| Compound | Symmetry | System | Method | Remark | Result |
|---|---|---|---|---|---|
| HfSn | - | (11-20) surface slab, about 8 Å thick, with Be for the outermost Hf | DFT (PBE) | - | N(E) within ~0.2 eV of EF 0.715 states/eV per atom |
| FeNiB2 | Amm2 | (010) surface, 5.6 Å film | DFT (LDA) | - | N(E) within ~0.2 eV of EF 0.590 states/eV per atom; near-EF spin polarization -25.94 %; largest local magnetic moment (spin contribution) 1.434 Bohr magnetons |
| B2 cobalt monosilicide | - | (110) slab, 7.8 Å film | DFT (LDA) | - | N(E) within ~0.2 eV of EF 0.757 states/eV per atom; largest local magnetic moment (spin contribution) 0.002 Bohr magnetons |
| monoclinic NbMo5 | #10 | (100) slab, 5.5 Å film | DFT (PBEsol) | - | N(E) within ~0.2 eV of EF 1.195 states/eV per atom |
| orthorhombic NiSi (nickel monosilicide) | #59 | (010) slab, 8.1 Å film | DFT (LDA) | - | N(E) within ~0.2 eV of EF 0.312 states/eV per atom |
| Fe3Sn | - | (0001) surface slab, about 8 Å thick, with Si for the outermost Sn | DFT (PBE) | - | N(E) within ~0.2 eV of EF 0.777 states/eV per atom; near-EF spin polarization -24.45 %; largest local magnetic moment (spin contribution) 2.679 Bohr magnetons |
| monoclinic Ta3GeSi5 | #5 | (001) slab, 13.3 Å film | DFT (PBEsol) | - | N(E) within ~0.2 eV of EF 0.621 states/eV per atom |
| NiCu2Al4 | R3m | - | r²SCAN+rVV10 | - | N(E) within ~0.2 eV of EF 0.418 states/eV per atom |
| rhombohedral PtAu | #166 | (11-20) slab, 4.2 Å film | DFT (PBEsol) | - | N(E) within ~0.2 eV of EF 1.304 states/eV per atom |
| Pd2GeSi | P4/mmm | (110) surface, 6.5 Å film | DFT (PBEsol) | doubtful | N(E) within ~0.2 eV of EF 0.431 states/eV per atom |
| trigonal Co2NiSi6 | #164 | (10-10) slab, 13.0 Å film | DFT (PBEsol) | - | N(E) within ~0.2 eV of EF 0.371 states/eV per atom |
| monoclinic FeCrSi2 | #4 | (001) slab, 13.5 Å film | DFT (PBE) | - | N(E) within ~0.2 eV of EF 0.757 states/eV per atom; near-EF spin polarization -9.06 %; largest local magnetic moment (spin contribution) 1.888 Bohr magnetons |
| gamma''-iron mononitride | - | - | DFT (r2SCAN) | doubtful | N(E) within ~0.2 eV of EF 0.564 states/eV per atom; Fermi-surface average of vF 3.991 10⁵ m/s |
| rock-salt YBi | Fm-3m | (001) surface, 15.8 Å film | RPBE | - | N(E) within ~0.2 eV of EF 0.123 states/eV per atom |
| TiNbGe4 | F222 | (110) surface, 8.7 Å film | DFT (PBE) | - | N(E) within ~0.2 eV of EF 0.734 states/eV per atom |
| orthorhombic CoNiGeSi | #25 | (110) slab, 8.9 Å film | DFT (PBE) | - | N(E) within ~0.2 eV of EF 0.653 states/eV per atom |